Simulation summary

Task: estimate the optB88-vdW//rev-vdW-DF2 result for H2O* + O* -> 2 OH* on Mo(110), O precoverage 8.0 per nm² (1.12 nm² surface supercell) (remark: not checked against measurements).
Answer: reaction energy with each species adsorbed separately -0.23 eV

Task: estimate the RPBE//r2SCAN+rVV10 result for the reaction Cl* + H* → HCl(g) (recombinative desorption) at neighbouring atoms of two dimers in one row (Si-Cl and Ge-H) on Si0.75Ge0.25(001)-(2×1) with H background coverage around the reaction site, fully strained to Si (−1.0%) (surface cell area 2.36 nm²) (remark: not checked against measurements; one random arrangement of the alloy).
Answer: energy change of reaction, final state = separated products 2.43 eV, E_rxn, adsorbed final state, no desorption 2.54 eV and E_des (product) -0.11 eV

Q: What does HSE06-D3(BJ)//r2SCAN+rVV10 with a ωB97M-V cluster correction give for the etch step (*C)3Si• + XeF2(g) → (*C)3SiF + XeF(g) (the dangling bond taking F from XeF2) on 4H-SiC(0001), with one H on each top Si atom (0.98 nm² cell) (remark: not checked against measurements; on the hexagonally stacked one of this polytype's two terraces)?
A: The reaction energy from separated reactants to separated products is -4.45 eV, the reaction energy from separated reactants to adsorbed products is -4.64 eV and the energy required to desorb the volatile reaction product is 0.18 eV.

Task: estimate the RPBE//rev-vdW-DF2 result for the reaction Rh(CH2CHCH2)(CO)2* → Rh(CH2CHCH)(CO)2* + H* on Rh(100) (remark: this method puts whole depositions too far uphill).
Answer: reaction energy with each species adsorbed separately -0.13 eV

Task: estimate the RPBE//r2SCAN+rVV10 result for the reaction SiCl3* → SiCl2* + Cl* (decomposition of an adsorbed fragment; the group's Cl moves to a surface Ge atom that is bonded to its site, and its Si atom bonds to a surface Ge atom that is bonded to its site) at neighbouring atoms of two dimers in one row (Ge-SiCl3 and Ge-Cl) on (001)-(2×1) surface of Ge, clean away from the reaction site (surface cell area 2.56 nm²) (remark: not checked against measurements).
Answer: reaction energy into the product at the optimal site identified 0.02 eV

Q: What does rev-vdW-DF2//r2SCAN+rVV10 give for the reaction WF6 → WF5* + F* (dissociative adsorption) on bare a-InGaZnO4 (1.16 nm² surface cell) (remark: not checked against measurements; a surface atom is also pulled from its site; one patch of a glass that a learned potential made)?
A: The ΔE_r (separated reactants → product) at the best site found is -2.20 eV.

Task: estimate the rev-vdW-DF2 result for the reaction Si2H6* → 2 SiH3* on Si-terminated IrSi(011) (axes b < a < c) precovered with 7.6 Si per nm² (1.57 nm² surface supercell) (remark: not checked against measurements).
Answer: reaction energy with each species adsorbed separately -1.05 eV

Q: What does RPBE//r2SCAN+rVV10 give for the etch step (*N)(*O)2Si(NH2) + HF(g) → (*N)(*O)SiF(NH2) + *OH (HF breaking the Si-O back bond) on amorphous Si2N2O with NH2, OH and NH surface densities of 1.7, 3.4 and 3.4 nm⁻², respectively (Si center, neighbors before reaction O (1.63 Å), O (1.64 Å), N (1.71 Å) and N (1.72 Å), scission of the 1.63 Å bond, 1.18 nm² cell) (remark: not checked against measurements; its edge-sharing tetrahedra may be unusually reactive; one patch of a glass that a learned potential made; one site of one small amorphous model; the surface is metastable, as it has a lower form)?
A: The reaction energy from separated reactants to product is 0.14 eV.

Task: estimate the r2SCAN+rVV10//rev-vdW-DF2 result for SiHCl3* → SiHCl2* + Cl* on the Si-terminated MnP-type RhSi(011) surface (b < a < c setting) with 12.6 Si nm⁻² preadsorbed (1.58 nm² surface supercell) (remark: not checked against measurements; the surface itself rearranges; the search may have missed a lower arrangement of the layer).
Answer: reaction energy with each species adsorbed separately -0.86 eV

Q: What does r2SCAN+rVV10 give for the etch step Cl2(g) → Cl (on 1 As) + Cl (on 1 In) (Cl2 breaking its Cl-Cl bond) on adsorbate-free InAs(110) (1.57 nm² supercell) (remark: not checked against measurements)?
A: The reaction energy from separated reactants to product is -2.87 eV.

Task: estimate the r2SCAN+rVV10 result for the reaction W-O + H2 → W-H + H-O of one molecule with one W-O bond in WO3 glass (at a typical W–O–W linkage of 112°, breaking bond 1.83 Å, target W bonded to 6 O, leaving O to 2 W) (remark: this method missed its lab check on reaction energies; a learned potential made the glass; its cells are open ones, with large voids; the search is unsure in glasses with a metal; reducing the cations instead may be far more favourable; the attacked bond doesn't fully break).
Answer: net reaction energy E_rxn (reference: molecule in vacuum and empty glass matrix, negative values favorable) 0.83 eV

Task: estimate the r2SCAN on r2SCAN+rVV10 geometries result for the reaction Si-C + H2S → Si-SH + H-C of one molecule with one Si-C bond in organosilicate glass (SiCOH) with CH2 as a quarter of its bridges (modelled as Si32C16O48H32) (at one 1.86 Å bond picked as typical, with the attacked Si bonded to 2 O and 2 C, and the leaving C to 2 H and 2 Si at angles of 107°, 110° and 115° to the bond) (remark: the same calculation in r2SCAN+rVV10 missed its lab check on reaction energies; the glass is a bond-switching model).
Answer: net reaction energy E_rxn (reference: molecule in vacuum and empty glass matrix, negative values favorable) 0.85 eV

Q: What does rev-vdW-DF2 give for the surface reaction cyclo[C(CH3)CH2CH2CH2CH]* -> cyclo[C(CH3)CH2CH2CHCH]* + H* on the (110) face of D0₂₃ ZrAl3, Al-terminated (remark: not checked against measurements)?
A: The reaction energy with each species adsorbed separately is 0.08 eV.

Task: estimate the RPBE//rev-vdW-DF2 result for the bond scission of adsorbed CH3CH2CHC that gives CH3CHCHC* and H* on iridium (100) (remark: not checked against measurements).
Answer: reaction energy with each species adsorbed separately -0.12 eV

Task: estimate the RPBE//rev-vdW-DF2 result for SiH2I2(ad) → SiH2I(ad) + I(ad) on Ni/Si-terminated NiSi(111) precovered with 7.8 × 10¹⁴ Ni atoms/cm² (1.16 nm² surface supercell) (remark: not checked against measurements; the surface itself rearranges; an adsorbate has partly split; an adsorbed state may be short-lived; it may split as it lands; a bond is so stretched that an adsorbate may be little more than its pieces).
Answer: reaction energy with each species adsorbed separately -0.43 eV

Q: What does RPBE//rev-vdW-DF2 give for the elementary step H2* → 2 H* on the Si-terminated (111) surface of NiSi2 bearing 7.8 preadsorbed Cl per nm² (1.15 nm² surface supercell) (remark: not checked against measurements)?
A: The reaction energy with each species adsorbed separately is 0.54 eV.

Q: What does optB88-vdW//rev-vdW-DF2 give for the reaction Hf(N(CH3)2)3(Cp)* → Hf(N(CH3)2)2(Cp)* + N(CH3)2* on Hf/N-terminated HfN(100) (remark: this method puts whole depositions too far uphill)?
A: The reaction energy with each species adsorbed separately is -0.97 eV.

Q: What does optB88-vdW//rev-vdW-DF2 give for the surface reaction AlH(CH3)I* → Al(CH3)I* + H* over η2-CuAl(001) (Al/Cu termination, b < c < a setting) (remark: this method puts whole depositions too far uphill)?
A: The reaction energy with each species adsorbed separately is 0.30 eV.

Task: estimate the rev-vdW-DF2 result for MoI4* + SiI3* → MoI3* + SiI4* on Si-terminated h-MoSi2(10-11) (remark: this method puts whole depositions too far uphill; the surface itself rearranges; an adsorbate has partly split).
Answer: reaction energy with each species adsorbed separately 1.23 eV

Q: What does rev-vdW-DF2 give for the dissociation of adsorbed CH3OH into adsorbed CH2OH and adsorbed H on the Si-terminated (021) surface of ZrSi2 (c < a < b setting) (remark: not checked against measurements)?
A: The reaction energy with each species adsorbed separately is -0.69 eV.

Q: What does rev-vdW-DF2 give for PH3* → PH2* + H* on θ-CuAl2(101) (Al/Cu-terminated) (remark: not checked against measurements)?
A: The reaction energy with each species adsorbed separately is -0.45 eV.

Task: estimate the rev-vdW-DF2 result for AlH(CH3)2* → AlH(CH3)* + CH3* on the (110) face of NiAl, Al/Ni-terminated, with 7.5 Cl nm⁻² preadsorbed (0.94 nm² surface supercell) (remark: this method puts whole depositions too far uphill; the layer rearranges into a higher form than its reference, and a lower one may exist).
Answer: reaction energy with each species adsorbed separately -0.42 eV

Q: What does r2SCAN+rVV10 give for the etch step (*Si)SiCl3 + *Si-Cl → *Si-*Si + SiCl4(g), where the two that stay were already bonded before the step (SiCl4 leaving, with a neighbour's Cl; once the site has reacted with 2 Cl2; Ge in place of one of the site's Si neighbours) on Si(100)-(2×1), with one Cl on each dimer atom (1.18 nm² cell) (remark: not checked against measurements; includes the strain of a crowded layer; the atom is taken from another neighbour than the equation's)?
A: The reaction energy (to separated products), optimal site found is -1.42 eV.

Task: estimate the PBE0-D3(BJ) on r2SCAN+rVV10 geometries result for the reaction Ga-O + NH3 → Ga-NH2 + H-O of one molecule with one Ga-O bond in amorphous Ga2O3 (at one 1.78 Å bond picked for a low transition state, with the attacked Ga bonded to 4 O, and the leaving O to 2 Ga at an angle of 140° to the bond) (remark: the same calculation in r2SCAN+rVV10 missed its lab check on reaction energies; a learned potential made the glass; other bonds change too; the search is unsure in glasses with a metal; the attacked bond doesn't fully break).
Answer: net reaction energy E_rxn (reference: molecule in vacuum and empty glass matrix, negative values favorable) -0.54 eV